First-principles data

O vacancy near the interface of SiO2 on the polar faces of GaN, 3.0 Å into the amorphous SiO2 from interface 1, the Ga face, (0001), of GaN against SiO2, total charge 0, reaction: among the atoms of Si-Si + HF, a step that breaks Ga-F, Si-Si and O-H and forms Ga-H, Si-F and Si-F
functional: HSE06
remark: one path at one site in one model; not checked against measurements
energy of the initial state relative to the neutral site alone and HF in the gas: -0.97 eV
energy of the final state relative to the neutral site alone and HF in the gas: -2.05 eV

normally bonded Si-Si pair near the interface between SiO2 and the (001) face of Si0.75Ge0.25 constrained to the Si in-plane lattice parameter, 1.5 Å into the Si0.75Ge0.25 from interface 1, total charge 0, reaction: Si-Si + HF → Si-F + H-Si
functional: RPBE
remark: one path at one site in one model; not checked against measurements
energy of the initial state relative to the neutral site alone and HF in the gas: 1.91 eV
energy of the transition state relative to the neutral site alone and HF in the gas: 1.98 eV
energy of the final state relative to the neutral site alone and HF in the gas: 0.34 eV